Simulation summary

r2SCAN gives HfZrN2O in I4mm (at 3 GPa) a calculated smallest direct gap of 2.538 eV.
HSE06 predicts that LaBiO2Se in P21/m has a calculated smallest direct gap of 3.421 eV.